Crystal	Symmetry	Method	Remark	Effective mass of electrons [m₀]
Na4SiCN4	C2/m	PBEsol	-	0.58
InAl3AsSb3	Amm2	mBJ	-	0.11
Mg2SeTe	P4/mmm	LDA	-	0.23
KLiSO4	F-43m	r2SCAN	-	0.64
Sr2SiO4	I4/mmm	r2SCAN	-	0.54
NaIBr6	R-3	r2SCAN	doubtful	3.08
PtZnSi4N4	P42/mcm	PBEsol	-	1.37
In2ZnZrN4	Pm	LDA	-	0.19
YSc2In2N5	Cm	r2SCAN	-	0.48
Rb2PbCd2S4	C2/m	r2SCAN	-	0.53
LiFeZr2O6	R3	PBEsol	doubtful	3.49
BaSrSbI	R3m	HISS	-	0.40
Li2H6S3O	Cm	r2SCAN	-	0.61
FrAgCu2Te2	C2/m	r²SCAN+D3(BJ)-ATM	-	0.36
AlVO4	C2/m	r²SCAN-L	doubtful	3.16
CsRb2Au3P2	R-3m	LDA	-	0.21
CaBO3	P1	r2SCAN	doubtful	3.45
GeBiO2I	I4mm	mBJ	doubtful	0.39
Bi2InTeSe3Cl	Cm	PBEsol	-	0.23
Ca4ZnHg3As4	P1	PBEsol	doubtful: the gap is so narrow that the bands may be inverted	0.22
KNaMg2As2	P4mm	PBEsol	-	0.12
CaCdHf2O6	Imm2	LDA	-	0.46
MgCd4SeTe4	R3m	PBEsol+D3(BJ)	-	0.07
HgGa2Se2	R-3m	mBEEF	-	0.19
AgCuCdSiS4	I-4	mBJ	-	0.28
CsRbMgSe2	I-4m2	PBEsol	-	0.23
SnGeSiN4	Imma	r2SCAN	-	0.33
KNaLiVSe4	I-4	HSE06	-	1.35
NaN3	I4/mcm	PBEsol	-	0.98
K3RbAg2Sb2	Pm	r2SCAN	-	0.39
KCuC2	P4/mmm	vdW-DF3-opt2	-	0.53
RbPS2	Cc	MS2	doubtful	1.81